Calculated properties

Compound  Symmetry  Case  Method  Formation energy [eV]
Na4BaTi2Si10B2O30  P-1  neutral O vacancy, O-rich  r²SCAN  5.3
Zr5O2N  C2/c  neutral vacant N site (Va_N), N-rich conditions  r²SCAN  3.8
Ca2Pd4As3  I-4m2  neutral vacant Ca site (Va_Ca), Ca-rich conditions  r²SCAN  3.9
Pt3In7  Im-3m  neutral Pt vacancy, Pt-rich  GGA-PBEsol  2.0
Sr3WN4  Pmn21  neutral vacant N site (Va_N), N-rich conditions  r²SCAN  3.1
Sc2InS4  Fd-3m  neutral vacant S site (Va_S), S-rich conditions  r²SCAN  2.8
PbTb5Te4  I4/m  neutral vacant Te site (Va_Te), Te-rich conditions  r²SCAN+rVV10  4.2
Cu2ZnGeTe2S2  C2  neutral S vacancy, S-rich  r²SCAN  2.3
Nd2IrCu  P21/m  neutral vacant Cu site (Va_Cu), Cu-rich conditions  r²SCAN  0.4
In2Ga4O9  C2/m  neutral Ga vacancy, Ga-rich  r²SCAN  9.3
TiTa2N  P4/nmm  neutral vacant N site (Va_N), N-rich conditions  r²SCAN  3.5
Tm2PbTe  R-3m  neutral vacant Te site (Va_Te), Te-rich conditions  r²SCAN+rVV10  4.7
TiMnPt2  P4/mmm  neutral vacant Pt site (Va_Pt), Pt-rich conditions  r²SCAN  2.8
nickel antimonate  P42/mnm  neutral vacant O site (Va_O), O-rich conditions  r²SCAN  3.9
orthorhombic CaTiO3  Pnma  neutral O vacancy, O-rich  r²SCAN  5.7
MgBeSi2N4  I-4  neutral Si vacancy, Si-rich  r²SCAN  9.9
Ta3MoN2  P4mm  neutral vacant N site (Va_N), N-rich conditions  r²SCAN  2.9
V3Ga2N  P4132  neutral vacant N site (Va_N), N-rich conditions  r²SCAN  3.1
NaHf3N4  C2/m  neutral N vacancy, N-rich  r²SCAN  4.2
NFO  P4122  neutral vacant O site (Va_O), O-rich conditions  r²SCAN+U  4.2
Pt2Ga3  P-3m1  neutral Ga vacancy, Ga-rich  r²SCAN  1.0
ZnMnO3  R3c  neutral vacant O site (Va_O), O-rich conditions  r²SCAN  2.9
Nb3Sb2Te5  I-43m  neutral vacant Te site (Va_Te), Te-rich conditions  r²SCAN+rVV10  3.0
AgRhS2  P21/m  neutral Ag vacancy, Ag-rich  r²SCAN  1.1